First-principles data

Ni2Si (No. 62), 0.2 at% Si above stoichiometry; PBEsol + transition-state theory with r2SCAN vibrations (remark: the same calculation in r2SCAN missed its lab check on diffusion in compounds; a lower path may exist); Ea(Df.u., ∥ c, 300 °C) for net transport of whole formula units, non-tracer 1.35 eV; common logarithm of the c-axis net-transport diffusivity (not the tracer value) of whole formula units in cm²/s at 100 °C -23.7; common logarithm of the c-axis net-transport diffusivity (not the tracer value) of whole formula units in cm²/s at 300 °C -17.0; common logarithm of the c-axis net-transport diffusivity (not the tracer value) of whole formula units in cm²/s at 400 °C -15.3
Hf2Si (No. 140), 0.2 at% Si above stoichiometry; r2SCAN + transition-state theory with r2SCAN vibrations (remark: this method missed its lab check on diffusion in compounds; a lower path may exist); Ea of the formula-unit net-transport diffusivity (not tracer) at 300 °C, ⊥ c 5.08 eV; base-10 logarithm of the in-plane (basal) formula-unit diffusion coefficient for net, non-tracer transport, in cm²/s, at 100 °C -69.8; base-10 logarithm of the in-plane (basal) formula-unit diffusion coefficient for net, non-tracer transport, in cm²/s, at 300 °C -45.9; base-10 logarithm of the in-plane (basal) formula-unit diffusion coefficient for net, non-tracer transport, in cm²/s, at 400 °C -39.2; D0,⟂c(formula unit), net transport, not tracer 0.06 cm²/s; activation volume of the effective mass-transport diffusion coefficient of complete formula units, non-tracer, ⊥ c 1.06 atomic volumes